Calculated properties

r²SCAN+rVV10 gives the cubic ZrRu (110)/cubic HoTe (100) interface an interface separation energy of 2.01 J/m², a shortest nearest-neighbour distance across the interface of 2.63 angstrom and a contact potential difference Φ(film) − Φ(substrate) of 0.95 eV. r²SCAN+rVV10 gives the fcc Rh (111)/tetragonal CsN3 (110) interface (remark: this method failed a lab check: work of separation) an interface separation energy of 0.24 J/m².